Simulation summary

compound & symmetry & system & functional & result \\
\hline
tetragonal ordered InAs0.8Sb0.2 & I-4m2 & - & HSE06 hybrid DFT & atomic volume 30 A^3/atom \\
trigonal Zr3SSe5 & P3m1 & under 2 GPa & M08-SO & theoretical Eg 3.0 eV \\